initially bare rutile GeO2(110), after adsorbing 3.7 HF per nm², 1.07 nm² cell; r²SCAN+rVV10 (remark: sensitive to the slab's thickness); number of back bonds broken in the simulation cell: 0
conversion of adsorbed CH₃CH₂I to adsorbed C₂H₅ plus adsorbed iodine on Ru(0001) covered beforehand by 1.3 DMBD per nm², 1.59 nm² cell, dmbd: 2,3-dimethylbutadiene; harmonic transition-state theory on optB88-vdW//rev-vdW-DF2 (remark: the same calculation in rev-vdW-DF2 missed its lab check on clean surfaces' barriers; any barrier to entering the layer is left out; further bonds break past the saddle); log10 γ (reaction probability per gas-phase collision with the surface, no blocking by the layer, 300 °C): 0.0